Calculated properties

clean (0001) facet of Co, reaction [C4H9O3P]H* + MoCl5 → [C4H9O3P]MoCl4* + HCl at a full inhibitor layer of butylphosphonic acid (bound by BuPO3H2 → PC4H10O3* + ½ H2; 5.4 per nm²), less one molecule per cell,, 1.47 nm² periodic slab model
functional: optB88-vdW//r2SCAN+rVV10
remark: not checked against measurements; the top may be a constrained point on the way into the layer
TS energy relative to separated reactants: -0.01 eV

amorphous Si3N4 with 4.3 NH2 and 4.3 NH per nm², carrying the product of N-H* + Ru(EtCp)(NC4H4) → N-Ru(EtCp)* + pyrrole, reaction Ru(EtCp)* + H2 → RuH* + EtCpH, in-plane cell area 1.16 nm², pressure of the gas 10 Pa
functional: transition-state theory on optB88-vdW//r2SCAN+rVV10
remark: not checked against measurements; a lower path may exist; its edge-sharing tetrahedra may be unusually reactive; one patch of a glass that a learned potential made; the precursor's own reaction is doubtful; the product can fall back, so it assumes a further step that takes 1 s; the saddle covers only part of the step; the slab has a lower form; with estimated vibrations
base-10 logarithm of the per-site net rate in s⁻¹ at 150 °C, assuming no competing reactions: -19.6
base-10 logarithm of the per-site net rate in s⁻¹ at 250 °C, assuming no competing reactions: -18.0
base-10 logarithm of the per-site net rate in s⁻¹ at 350 °C, assuming no competing reactions: -16.7
base-10 logarithm of the per-site net rate in s⁻¹ at 450 °C, assuming no competing reactions: -13.7

methylated amorphous SiO2 (a model of SiOCH), with 2.8 Si-CH3 and 1.4 OH per nm², carrying the product of O-H* + CoCp2 → O-Co(C5H5)* + CpH, reaction Co(C5H5)* + H2 → CoH* + CpH, 1.45 nm² periodic slab model
functional: rev-vdW-DF2//r2SCAN+rVV10
remark: not checked against measurements; a spin crossing wasn't calculated; one patch of a glass that a learned potential made; the precursor's own reaction is doubtful; the slab may have a lower form
reaction barrier from the adsorbed state: 0.67 eV
TS energy relative to separated reactants: -0.06 eV

clean distorted cubic-phase TaN(100), reaction SiMe3(NMe2) → C5H14NSi* + H* (by C-H scission, on the surface's metal atoms; SiMe3(NMe2) = (dimethylamino)trimethylsilane), 1.54 nm² periodic slab model
functional: RPBE//r2SCAN+rVV10
remark: not checked against measurements; a structure isn't fully relaxed; its electronic state is in doubt; the ideal slab's distortion is peculiar to this cell
energy of the adsorbed products relative to the separated reactants: -0.26 eV

clean (0001) facet of Ru, reaction imidazole → N2C3H3* + H* (by N-H scission), 1.01 nm² periodic slab model
functional: optB88-vdW//r2SCAN+rVV10
remark: r2SCAN+rVV10 missed its lab check on barriers
reaction barrier from the adsorbed state: 0.77 eV
TS energy relative to separated reactants: -0.79 eV

clean (111) facet of Cu, reaction [C7H5O2]* + HfCl4 → Cl* + [C7H5O2]HfCl3* at a full inhibitor layer of benzoic acid (bound by PhCOOH → C7H5O2* + ½ H2; 5.4 per nm²), less one molecule per cell,, 1.48 nm² periodic slab model
functional: r2SCAN+rVV10
remark: not checked against measurements
energy of the adsorbed products relative to the separated reactants: -1.35 eV

TiN (100), bare, reaction C2H5S* → C2H4 + SH* at a full inhibitor layer of diethyl disulfide (bound by Et2S2 → 2 C2H5S*; 2.8 per nm²), 1.78 nm² periodic slab model
functional: transition-state theory on rev-vdW-DF2//r2SCAN+rVV10
remark: r2SCAN+rVV10 missed its lab check on layers' densities and losses; a lower path may exist; with estimated vibrations
Arrhenius Ea,fwd at 250 °C: 1.88 eV
log10(kf/s⁻¹) at 250 °C: -3.7
log10 of the rate constant of the reverse reaction in s⁻¹ at 250 °C: 3.6

bare W(110), reaction MoCl5 → MoCl4* + Cl* at a full inhibitor layer of (3-aminopropyl)triethoxysilane (bound by APTES → SiC7H18NO2* + C2H5O*; 1.3 per nm²), less one molecule per cell,, 1.48 nm² cell, gas at 10 Pa
functional: transition-state theory on optB88-vdW//r2SCAN+rVV10
remark: not checked against measurements; its electronic state is in doubt; with estimated vibrations
lg(k/s⁻¹) for the reaction starting from the adsorbed state, 400 °C: 12.1